Simulation summary

reaction Ir(EtCp)(chd)* → Ir(cyclo[CH2CHCHCHCHCH])(EtCp)* + H* on Ir(211) precovered with 7.7 NH per nm², 1.82 nm² cell, chd: 1,3-cyclohexadiene | optB88-vdW//rev-vdW-DF2 (remark: the same calculation in rev-vdW-DF2 missed its lab check on clean surfaces' barriers; it binds differently on the clean surface; the clean surface's value is doubtful) | change in transition-state energy from the clean surface, with both energies relative to the gas: 3.69 eV
4H-silicon carbide, complex of an oxygen dopant on a carbon site and a gallium dopant on a silicon site, 4H polytype, charge 0, spin 1/2, on the hexagonal site of Si and the quasi-cubic site of C, about C1 symmetry, nucleus: Ga with 3 C at 1.96 Å and 1 O at 2.15 Å, part of the defect, 3.37 Å from the atom with the most spin | HSE06 (remark: the isotropic part lacks core polarization) | A_iso(⁶⁹Ga): 25.7 MHz | anisotropic part (A∥ − a_iso)/2 of the ⁶⁹Ga hyperfine interaction: 9.30 MHz
gas-phase abstraction Ru(Me-amd)2(CO)2 + H → Ru(CH3NC(CH2)NCH3)(Me-amd)(CO)2 + H2, Me-amd: N,N'-dimethylacetamidinate | ωB97X-D3(BJ) | ΔrS(298 K, 1 bar): 15.2 J/(mol K)
amorphous SiO2 with 4.1 F atoms/nm², surface Si atom (bonded to F and 3 O, and to N of the adsorbate; 0.9 Å below the adsorbate-free surface's top heavy atom) beside intact adsorbed NMe3, coverage 0.69 × 10¹⁴ cm⁻² | r²SCAN on r²SCAN+rVV10 geometries (remark: one small patch, and a learned potential made the glass; the surface is metastable, as it has a lower form) | net Bader charge of the silicon atom in the ground state: 3.22 e | atoms-in-molecules (AIM) charge on Si with the core vacancy present and its charge counted: 3.34 e
gaseous SnMe2(NH2)2, name: diamidodimethyltin | G0W0@ωB97X-D3(BJ)//ωB97X-D3(BJ) (remark: not checked against measurements) | EB of occupied level 8 (numbered from the HOMO, degenerate levels grouped): 15.8 eV | EB of occupied level 9 (numbered from the HOMO, degenerate levels grouped): 15.9 eV | EB of occupied level 10 (numbered from the HOMO, degenerate levels grouped): 22.3 eV | EB of occupied level 11 (numbered from the HOMO, degenerate levels grouped): 25.7 eV
Si0.5Ge0.5(100)-2×1 with one H saturating the dangling bond of each dimer atom, etch step (*Ge)(*Si)(*SiH)GeF + HF(g) + H2O(g) → (*Si)(*SiH)GeF2 + *GeH + H2O(g) (HF breaking the Ge-Ge back bond, with H2O as the proton's relay), Ge with F at 1.77 Å, Si at 2.40 and 2.47 Å and Ge at 2.44 Å in the initial state, 2.44 Å bond ruptured, 1.22 nm² per cell | transition-state theory on RPBE//r²SCAN+rVV10 (remark: r2SCAN+rVV10 missed its lab check on barriers; one random arrangement of the alloy) | log₁₀[k(25 °C)/s⁻¹] for reaction from the adsorbed complex: -17.0 | log₁₀[k(250 °C)/s⁻¹] for reaction from the adsorbed complex: -4.9 | log₁₀[k(600 °C)/s⁻¹] for reaction from the adsorbed complex: 1.6
gallium(III) nitride (GaN), complex of a manganese dopant on a gallium site and a calcium dopant on a gallium site, charge state -1, S = 2, approximately Cs symmetry | PBEsol on HSE06 geometries | sum of Ca atomic spin populations: 0.01 electrons | sum of Ga atomic spin populations: 0.16 electrons | sum of Mn atomic spin populations: 3.50 electrons | sum of N atomic spin populations: 0.33 electrons
parallel bilayer of CdI2-type PbCl2 sliding from AbC AbC to AbC BcA stacking, site order: bottom to top, uppercase = anion | rev-vdW-DF2 (remark: not checked against measurements) | in-plane lattice constant held at the single-layer value: 4.307 angstrom | peak interlayer shear stress (out of AbC BcA stacking): 399 MPa
AlGa3P4 in P-43m, no. 215, tantalum interstitial, chemically ordered alloy | r²SCAN with HSE06 band edges (remark: a lower state may be missing) | E_ZPL (electron capture, initial charge +2): 1.29 eV | reorganization energy for electron capture by the q = +2 defect: 0.14 eV | average phonon energy for electron capture in charge state +2: 29 meV | lower-bound Huang-Rhys factor for capture of an electron by the defect with charge +2: 4.9 | classical activation energy for non-radiative electron capture by a centre of charge +2: 2.33 eV | emission FWHM at 300 K for electron capture in charge state +2: 0.21 eV
[NbO(C3H2O4)(C3H3O4)(H2O)2] in water, pentagonal bipyramidal, singlet, ligand bound by 4 carboxyl O, protonated at carboxyl O; ligand, in any protonation state: malonate | B3LYP-D4/C-PCM with 12 explicit outer waters | mean coordination bond length ⟨Nb–O(carboxyl)⟩: 2.137 angstrom | Nb–oxo bond length (avg.): 1.734 angstrom | Nb–water bond distance (avg.): 2.210 angstrom | number of hydrogen bonds donated to outer-sphere water molecules: 4 | number of hydrogen bonds accepted from outer-sphere water molecules: 6
amorphous gallium-zinc oxide (2:1 Ga:Zn), Ga atom (bonded to 4 O; 3.66 Å from the defect) at an O vacancy with two H 3.4 and 5.8 Å away (charge +2; as one H on metal and a hydroxyl; the missing O was bonded to 2 Ga and 1 Zn; the metals nearest to the vacant site are Ga at 1.7 Å, Ga at 2.0 Å, Zn at 2.2 Å, Ga at 3.3 Å and Zn at 3.4 Å) | r2SCAN (remark: such values missed their lab check; a learned potential made the glass; includes a lasting rearrangement of the glass) | NQCC C_Q for Ga-71: 20.2 MHz | electric field gradient asymmetry parameter: 0.46
Si(100)-(2×1), with one H on each dimer atom, C atom (in C6H18N3Zr; bonded to 3 H and N; one of 6 alike) of the adsorbed product of the step Si-H* + Zr(NMe2)4 → Si-Zr(NMe2)3* + HNMe2, coverage 0.85 per nm² | PBEsol ΔSCF on r²SCAN+rVV10 geometries (remark: not checked against measurements; the product may have lower forms) | ΔEB(C 1s) referenced to the mean of 8 C atoms bonded to 3 H and N in gas-phase TDMAZ: 0.06 eV
clean MgO(100) surface, surface Mg atom (bonded to 5 O, and to Cl of the adsorbate; 0.1 Å above the adsorbate-free surface's top heavy atom; one of 4 alike) beside intact adsorbed TaCl5, coverage 0.71 × 10¹⁴ cm⁻² | r²SCAN+rVV10 (remark: a bond of the surface opens) | minimum bond distance r_min(Mg–O): 2.01 angstrom | maximum Mg–O bond length: 2.33 angstrom | Mg(surface)-Cl(adsorbate) bond distance: 2.60 angstrom
low-density amorphous InGaZnO4 (5.53 g/cm³), Zn atom (neighbours O at 1.91, 1.99 and 2.06 Å; H at 1.63 Å; nearest metal Zn at 2.71 Å; 1.63 Å from the defect) at an O vacancy holding one H (charge -1; as H on metal; the missing O was bonded to 3 In and 1 Zn; nearest metals Zn at 2.1 Å, In at 2.3 Å, In at 2.5 Å, In at 2.5 Å and In at 2.8 Å) | HSE06 ΔSCF on r²SCAN geometries (remark: not checked against measurements; a learned potential made the glass; it may ionize in a larger cell; metals trap two of the electrons, and in HSE06 such forms are almost never as stable as charge +1; without the cell's charged background, about 0.2 eV higher per unit of positive charge) | core-electron binding energy shift ΔCEBE of Zn 2p from the Zn mean in the defect-free film: 0.24 eV
hydroxyl-covered (0001) face of alpha-Al2O3 with 15.3 bridged OH groups/nm², band of the antisymmetric C-H stretch of CH3 bonded to Al (4 modes per cell) at the reacting site after the step O-SiMe3* + AlMe3 → O-AlMe2* + SiMe4 (earlier: SiMe3(NMe2) binds at O-H and loses NMe2 as HNMe2), cell area 1.4 nm² | rev-vdW-DF2 (remark: such values missed their lab check in r2SCAN+rVV10; the product may have lower forms) | intensity-weighted centroid of the harmonic frequencies: 2973 1/cm
4H-SiC with SiO2 films on its polar faces, Si atom (bonded to 3 C at 1.90 to 1.96 Å and 1 Si at 2.49 Å; 1.9 Å from the defect's centre; 6.4 Å into the 4H-SiC from the interface at the C face (000-1) of 4H-SiC) at a C vacancy (charge -2; 6.4 Å into the 4H-SiC from the interface at the Si face (0001) of 4H-SiC) in a stack | HSE06 ΔSCF (remark: atoms' shifts narrowly missed their lab check; one small model of the interface; the frozen core made Si's shifts 12% too large in test molecules) | change in the same atom's Si 2p binding energy on introducing the defect: -1.79 eV
In/Gd co-substituted AlN in the layered hexagonal phase, kept flat, with cation-site fractions of 16.7% and 16.7%, respectively, fully relaxed Al32In8Gd8N48 supercell, one special quasi-random structure | HSE06 on r²SCAN+rVV10 geometries (remark: not checked against measurements; 4f levels left out) | valence band offset relative to the wurtzite phase (anion-aligned): 0.76 eV | conduction band edge position relative to the wurtzite conduction band edge, aligned at the anions: 0.09 eV
hydroxylated wurtzite ZnO(0001) (5.6 bridging OH/nm²), surface Zn atom (bonded to 4 O, and to O of the adsorbate; 1.2 Å below the adsorbate-free surface's top heavy atom) beside reacted H2O2 (split into HO2 (on Zn) and H (on O)), coverage 0.92 × 10¹⁴ cm⁻² | PBEsol ΔSCF on r²SCAN+rVV10 geometries (remark: the slab has an unscreened polarization field; the slab's own field lowers the top's lines by roughly 0.2 eV against the substrate's; other products may be lower) | XPS chemical shift of Zn 2p3/2 from the substrate component: 0.02 eV
the gas-phase dissociative ionization e⁻ + Ru(PF3)5 → Ru(PF3)4⁺ + PF3 + 2 e⁻ | r²SCAN-D4//ωB97X-D3(BJ) (remark: not checked against measurements) | 0 K thermochemical threshold energy: 9.41 eV
HZO (HfZrO4) in Pc, no. 7, complex of a strontium dopant on a hafnium site and a strontium dopant on a hafnium site, polar orthorhombic phase, Hf and Zr in alternate (001) planes, charge -1, spin 1/2, about C1 symmetry, nucleus: Sr with 8 O at 2.34 to 3.08 Å, part of the defect, 3.51 Å from the atom with the most spin | DD-PBE0 on HSE06 geometries (remark: this charge is never the stable one) | ⁸⁷Sr quadrupolar coupling constant CQ: 77.8 MHz | N↑ − N↓ in the atom's Voronoi cell: 0.000 electrons
yttrium aluminum garnet (Y3Al5O12), lithium dopant on an yttrium site, using elemental reference phases for the atomic chemical potentials | rev-vdW-DF2 with HSE06 band edges (remark: not checked against measurements) | defect formation energy at mid-gap: 6.25 eV | lowest-formation-energy charge state at midgap: -2 e
8-formula-unit perovskite SrHfO3 supercell with 1 La_Sr and 1 K_Sr, most stable configuration found, stress-free, Pm symmetry | HSE06 on r²SCAN+rVV10 geometries (remark: not checked against measurements) | theoretical E_gap: 5.86 eV
clean (010) face of orthorhombic NiSi (Pnma, shortest axis b), C atom (bonded to 2 H and O, and to Si of the surface) of intact adsorbed HCHO, coverage 0.89 × 10¹⁴ cm⁻² | r²SCAN ΔSCF on r²SCAN+rVV10 geometries (remark: not checked against measurements; the thin slab distorts; the surface is metastable, as it has a lower form) | C 1s CLS (reference: C bonded to 2 H and O in HCHO gas, WF of the adsorbate-free surface added): -4.87 eV | initial-state part of the C 1s shift (relative to C bonded to 2 H and O in gaseous HCHO, after adding the adsorbate-free surface's work function): -0.95 eV | final-state (screening) part of the C 1s shift (relative to C bonded to 2 H and O in gaseous HCHO, after adding the adsorbate-free surface's work function): -3.92 eV
Ru(0001) with a quarter monolayer of atomic oxygen adsorbed at hcp hollows in a (2×2) arrangement, Br atom (in Br3Ti; bonded to Ti, and to 3 Ru of the surface) of reacted TiBr4 (split into Br3Ti (on O and Ru) and Br (on Ru)), coverage 0.99 × 10¹⁴ cm⁻² | PBEsol ΔSCF on r²SCAN+rVV10 geometries (remark: its lab check passed, but had no case like this; other products may be lower) | BE(Br 3d5/2) relative to the Fermi edge with single-line experimental calibration: 69.50 eV